{"compound": "orthorhombic Cu2NiTeO6", "space_group": "I212121, no. 24", "method": "Boltzmann equation in r2SCAN+U", "share of the lattice thermal conductivity that is tunnelling between modes at 300 K by the Boltzmann equation in r2SCAN+U [%]": 54.15, "mean width of the phonons, as a share of their frequency, at 300 K by the Boltzmann equation in r2SCAN+U [%]": 7.18}
{"compound": "cubic MgAgBi", "space_group": "F-43m, no. 216", "method": "r2SCAN+rVV10", "magnetic moment [μB per atom]": 0.0}
{"compound": "orthorhombic Al5As3Se2S", "space_group": "Pmm2, no. 25", "system": "carriers: both", "method": "a model fitted to full electron-phonon transport (PBEsol, on bands fitted to HSE06's, with spin-orbit coupling)", "best power factor with holes, as a mean over directions, by a model fitted to full matrix elements [μW/(cm K²)]": 7.8}
{"compound": "SrCaSi", "space_group": "Pnma", "system": "carriers: holes, per-atom: 0.1", "method": "GGA-PBEsol", "superconducting temperature with 0.1 holes per atom [K]": 0.3, "superconducting temperature by anisotropic theory with 0.1 holes per atom [K]": 0.3, "electron-phonon coupling λ with 0.1 holes per atom": 0.36, "logarithmic mean energy of the phonons that couple with 0.1 holes per atom [meV]": 12.1}
{"compound": "Li2BaTe2", "space_group": "I4/mmm", "method": "r2SCAN+rVV10", "shear modulus [GPa]": 19, "Young's modulus [GPa]": 48}
{"compound": "epsilon-niobium nitride(10-10) surface", "space_group": "P63/mmc, no. 194", "method": "r²SCAN", "work function [eV]": 3.4, "observed": "NbN (phase not stated): work function = 3.92 eV"}
{"compound": "monoclinic HfSnO4", "space_group": "P2/c, no. 13", "method": "G0W0 with spin-orbit coupling", "computed band gap [eV]": 5.7}
{"compound": "zinc-blende gallium arsenide", "method": "r2SCANh", "formation energy [eV per atom]": -0.5, "observed": "formation enthalpy = -0.369 eV/atom (298 K)"}
{"compound": "Fe3Co4Si", "space_group": "I4/mmm", "system": "(100) surface", "method": "r²SCAN", "work function [eV]": 4.9}
{"compound": "monoclinic La2SnO5", "space_group": "P21/c, no. 14", "method": "r²SCAN", "bulk modulus [GPa]": 117}
{"compound": "CaF2-type cobalt disilicide", "method": "r²SCAN", "magnetic moment [μB per atom]": 0.0}
{"compound": "CaUPt2Ge2", "space_group": "Imm2", "system": "(010) surface", "method": "r²SCAN", "surface energy [J/m²]": 1.3}
{"compound": "monoclinic Ag2V2O7", "space_group": "C2/c, no. 15", "method": "r2SCAN+U", "bulk modulus [GPa]": 56}
{"compound": "rhombohedral Ba3Lu4O9", "space_group": "R3, no. 146", "method": "r²SCAN", "density [g/cm³]": 8.07, "energy above competing phases [meV/atom]": -12, "cohesive energy [eV/atom]": 6.55}
{"compound": "tetragonal Ba3SiO5 (tribarium silicate)", "space_group": "I4/mcm, no. 140", "method": "HSE", "computed least direct gap [eV]": 5.02}
{"compound": "hexagonal K6PbSe4", "space_group": "P63mc, no. 186", "method": "r²SCAN", "magnetic moment [μB per atom]": 0.0}
{"compound": "orthorhombic CaTi2SnO6", "space_group": "Amm2, no. 38", "method": "HSE", "lattice thermal conductivity in its best direction at 300 K by the Boltzmann equation in HSE06 [W/(m K)]": 6.35}
{"compound": "monoclinic Tl3S2(20-1) surface", "space_group": "Pm, no. 6", "method": "r2SCAN+rVV10", "surface energy [J/m²]": 0.3}
{"compound": "tau-boride Zr2Co21B6", "method": "r²SCAN", "density [g/cm³]": 8.42, "energy above competing phases [meV/atom]": 55, "cohesive energy [eV/atom]": 5.30, "states at Fermi level [per eV per atom]": 0.97}
{"compound": "tetragonal MgGeAs2 (magnesium germanium arsenide)", "space_group": "I-42d, no. 122", "system": "temperature: 300, mass of: Mg, mass: 107.9", "method": "Boltzmann equation in r2SCAN, with Mg's mass set to 107.9", "mean lattice thermal conductivity at 300 K by the Boltzmann equation in r2SCAN, with one element's mass changed [W/(m K)]": 10.46, "lattice thermal conductivity in its best direction at 300 K by the Boltzmann equation in r2SCAN, with one element's mass changed [W/(m K)]": 10.64, "lattice thermal conductivity in its worst direction at 300 K by the Boltzmann equation in r2SCAN, with one element's mass changed [W/(m K)]": 10.37, "ratio of the best direction's lattice thermal conductivity to the worst's at 300 K by the Boltzmann equation in r2SCAN, with one element's mass changed": 1.03, "mean lattice thermal conductivity with one isotope of each element at 300 K by the Boltzmann equation in r2SCAN, with one element's mass changed [W/(m K)]": 10.82, "mean width of the phonons, as a share of their frequency, at 300 K by the Boltzmann equation in r2SCAN, with one element's mass changed [%]": 0.81}
{"compound": "chalcopyrite silver indium sulfide", "space_group": "I-42d, no. 122", "method": "PBEsol-1/2", "excess of the least direct gap over the band gap in PBEsol-1/2 [eV]": 0.00}
{"compound": "trigonal MgZn4Te5", "space_group": "P3m1, no. 156", "method": "HSE", "static dielectric constant": 9}
{"compound": "tetragonal Hf3GeO8", "space_group": "I-42m, no. 121", "method": "r²SCAN", "density [g/cm³]": 9.43, "energy above competing phases [meV/atom]": 12, "cohesive energy [eV/atom]": 7.11}
{"compound": "rhombohedral Mg3In2Se6", "space_group": "R-3m, no. 166", "system": "temperature: 900, bands: hse06, carriers: electrons, doping: 19", "method": "strained cells' stresses (r2SCAN+rVV10)", "longitudinal modulus, as AMSET was given it [GPa]": 66}
{"compound": "Sc3CrC3", "space_group": "Cmcm", "method": "GGA-PBEsol", "computed band gap [eV]": 0.0}
{"compound": "monoclinic SrMo2O2(P2O7)2", "space_group": "P21/c, no. 14", "method": "r²SCAN", "formation energy [eV per atom]": -2.4}
{"compound": "rhombohedral MgSb2Te4", "space_group": "R-3m, no. 166", "system": "temperature: 300, grain: 20", "method": "Boltzmann equation in PET-MAD, on a structure that the potential relaxed and DFT didn't", "share of the lattice thermal conductivity that is tunnelling between modes at 300 K by the Boltzmann equation in a learned potential [%]": 15.03, "share of the heat-carrying phonons' scattering that is by four-phonon collisions at 300 K by the Boltzmann equation in a learned potential [%]": 8.3, "free path beyond which half of the heat is carried at 300 K by the Boltzmann equation in a learned potential [nm]": 14.8, "lattice thermal conductivity along a at 300 K by the Boltzmann equation in a learned potential [W/(m K)]": 1.68, "lattice thermal conductivity along b at 300 K by the Boltzmann equation in a learned potential [W/(m K)]": 1.68, "lattice thermal conductivity along c at 300 K by the Boltzmann equation in a learned potential [W/(m K)]": 0.52}
{"compound": "monoclinic HfSe2S", "space_group": "P21/m, no. 11", "method": "HSE", "computed least direct gap [eV]": 1.55, "density [g/cm³]": 6.35, "energy above competing phases [meV/atom]": 2}
{"compound": "wolframite-type manganese molybdate", "system": "temperature: 300, mass of: Mn, mass: 96.0", "method": "Boltzmann equation in PET-OMat, on a structure that the potential relaxed and DFT didn't, with Mn's mass set to 96", "remark": "without scattering by spins", "mean lattice thermal conductivity at 300 K by the Boltzmann equation in a learned potential, with one element's mass changed [W/(m K)]": 3.92, "lattice thermal conductivity in its best direction at 300 K by the Boltzmann equation in a learned potential, with one element's mass changed [W/(m K)]": 5.95, "lattice thermal conductivity in its worst direction at 300 K by the Boltzmann equation in a learned potential, with one element's mass changed [W/(m K)]": 2.29, "ratio of the best direction's lattice thermal conductivity to the worst's at 300 K by the Boltzmann equation in a learned potential, with one element's mass changed": 2.60, "mean lattice thermal conductivity with one isotope of each element at 300 K by the Boltzmann equation in a learned potential, with one element's mass changed [W/(m K)]": 3.93, "lattice thermal conductivity along a at 300 K by the Boltzmann equation in a learned potential, with one element's mass changed [W/(m K)]": 3.51}
{"compound": "orthorhombic CaZnO2", "space_group": "Pmc21, no. 26", "method": "HSE", "formation energy [eV per atom]": -2.2}
{"compound": "orthorhombic La2Cu2Tl", "space_group": "Cmmm, no. 65", "method": "r²SCAN", "volume [Å³ per atom]": 25}
{"compound": "monoclinic BaMgCoN2", "space_group": "C2/m, no. 12", "method": "Boltzmann equation in r2SCAN", "share of the lattice thermal conductivity that is tunnelling between modes at 300 K by the Boltzmann equation in r2SCAN [%]": 2.96, "mean width of the phonons, as a share of their frequency, in r2SCAN at 300 K [%]": 2.4}